Simulation summary

We ran DFT (r2SCAN) on a regular Ge-Ge bond near the GeO$_2$/Ge(001) interface with 2 F atoms added (depth in Ge = 1.1 Å, relative to interface 1) (remark: one site in one model; one charge is only metastable; includes a wider rearrangement of the stack; the same calculation in HSE06 missed its lab check) and found that its transition level above valence band of Ge (+2/+1) is -0.30 eV, its transition level above valence band of Ge (+2/0) is -0.77 eV and its transition level above valence band of Ge (+1/0) is -1.25 eV.
We ran hybrid DFT (HSE06) on V_O near the SiO$_2$/Ge(001) interface (a-SiO$_2$ side, 0.7 Å from interface 2, local coordination 1 Ge + 1 Si) (remark: one site in one model; one charge is only metastable; this method missed its lab check) and found that its transition level above valence band of Ge (+2/+1) is -0.31 eV, its transition level below conduction band of Ge (+2/+1) is 0.97 eV, its transition level above valence band of amorphous SiO2 (+2/+1) is 3.44 eV, its transition level below conduction band of amorphous SiO2 (+2/+1) is 4.03 eV, its transition level above valence band of Ge (+2/0) is -0.98 eV and its transition level below conduction band of Ge (+2/0) is 1.65 eV.